Computed values

GGA-PBE predicts that monoclinic ordered In0.5Al0.5Sb (Cm) (ε_[001] = +1%, uniaxial) has an effective mass of electrons of 0.04 mₑ.